Calculated properties

grain-boundary Ta in fcc Cu, S11 (113)[1-10] symmetric tilt boundary, most open Cu substitutional site, solute coverage 1/0.85 nm⁻²; r²SCAN (remark: this method missed its lab check); segregation energy relative to a substitutional site in bulk Cu (negative = favorable segregation): -0.29 eV
interfacial Ru at coincident Cu(111)/Ti(0001), Γ = 1/0.66 atoms/nm², 4:3 interface supercell, twisted by 30°, Ti lattice strained -0.6% and -0.6%; GGA-PBEsol (remark: not checked against measurements; an idealized interface, with no sites tried inside the Ti); energy change on moving the solute from a substitutional site in bulk Cu to the most stable segregation site: -1.11 eV
Pd at the coincidence heterointerface of Cu(111) on Si-terminated 3C-SiC(111), substituting on the most open Cu site, one solute atom per 0.72 nm², matched at 13:9 surface cells, rotated by 13.9°, SiC strained by -1.4% and -1.4%; r²SCAN (remark: not checked against measurements; an idealized interface, with no sites tried inside the SiC); segregation energy relative to a substitutional site in bulk Cu (negative = favorable segregation): -0.20 eV
Ru at the coincidence interface of Cu(001) with TiN(001), substituting for Cu 0.9 Å from the interface plane, one solute atom per 0.83 nm², matched at 13:9 surface cells, rotated by 33.7°, TiN strained by 1.5% and 1.5%; r²SCAN (remark: not checked against measurements; an idealized interface, with no sites tried inside the TiN); segregation energy relative to a substitutional site in bulk Cu (negative = favorable segregation): -0.98 eV